Calculated properties

1. hydroxylated monoclinic HfO2(-111), with 2.3 terminal OH and 2.3 bridging OH per nm², intact adsorbed Hf(NMe2)4, coverage 0.76 per nm²: r²SCAN on r²SCAN+rVV10 geometries (remark: at best metastable, as a reacted form is lower) shift of the vacuum level by the adsorbate (relative to the adsorbate-free surface) -0.61 eV
2. α-cristobalite SiO₂(101) with 4.9 Q³ silanols/nm², adsorbed product of the step O-Zr(NMe2)3* + H2O → O-Zr(NMe2)2(OH)* + HNMe2 (earlier: Zr(NMe2)4 binds at O-H and loses NMe2 as HNMe2), adsorbate coverage of 0.61 per nm²: r²SCAN on r²SCAN+rVV10 geometries (remark: the product may have lower forms) shift of the vacuum level by the adsorbate (relative to the adsorbate-free surface) -0.69 eV
3. hydroxylated α-Al2O3(0001), with 15.3 bridging OH per nm², adsorbed product of the step O-H* + O-HfCl3* → (O)2HfCl2* + HCl (earlier: HfCl4 binds at O-H and loses Cl as HCl), coverage 0.73 per nm²: r²SCAN on r²SCAN+rVV10 geometries (remark: the product may have lower forms) shift of the vacuum level by the adsorbate (relative to the adsorbate-free surface) 1.38 eV
4. Si(100)-(2×1) with every dimer capped by one NH₂ and one H, the NH₂ groups aligned on one side of the row, reacted HBr (split into Br (with no bond to the surface) and H (on N)), adsorbate coverage of 0.85 per nm²: r²SCAN on r²SCAN+rVV10 geometries (remark: other products may be lower) shift of the vacuum level by the adsorbate (relative to the adsorbate-free surface) 0.80 eV
5. bare (0001) face of beta-Si₃N₄, intact adsorbed Hf(NMe2)4, adsorbate coverage of 0.67 per nm²: r²SCAN on r²SCAN+rVV10 geometries (remark: the surface is metastable, as it has a lower form; partly dissociated, with a bond stretched by over 18%) shift of the vacuum level by the adsorbate (relative to the adsorbate-free surface) -1.33 eV
6. bare bixbyite Y2O3(111), reacted acetic acid (split into C2H3O2 (on Y) and H (on O)), coverage 0.52 per nm²: r²SCAN on r²SCAN+rVV10 geometries (remark: other products may be lower) shift of the vacuum level by the adsorbate (relative to the adsorbate-free surface) -0.27 eV
7. clean amorphous InGaZnO₄, reacted SiH2Cl2 (split into ClH2Si (on O and Zn) and Cl (on Ga)), adsorbate coverage of 0.86 per nm²: r²SCAN on r²SCAN+rVV10 geometries (remark: one small patch, and a learned potential made the glass; other products may be lower) shift of the vacuum level by the adsorbate (relative to the adsorbate-free surface) -0.37 eV
8. bare (-111) surface of monoclinic ZrO₂, intact adsorbed EtSH, adsorbate coverage of 0.75 per nm²: r²SCAN on r²SCAN+rVV10 geometries shift of the vacuum level by the adsorbate (relative to the adsorbate-free surface) -0.31 eV
9. hydroxylated (0001) surface of wurtzite ZnO with 5.6 bridging OH groups per nm², reacted HF (split into F (on Zn) and H (on O)), adsorbate coverage of 0.92 per nm²: r²SCAN on r²SCAN+rVV10 geometries (remark: the slab has an unscreened polarization field; other products may be lower) shift of the vacuum level by the adsorbate (relative to the adsorbate-free surface) 1.24 eV
10. bare AlN(10-10) surface, intact adsorbed SiMe3(NMe2), adsorbate coverage of 1.08 per nm²: r²SCAN on r²SCAN+rVV10 geometries (remark: at best metastable, as a reacted form is lower) shift of the vacuum level by the adsorbate (relative to the adsorbate-free surface) -1.00 eV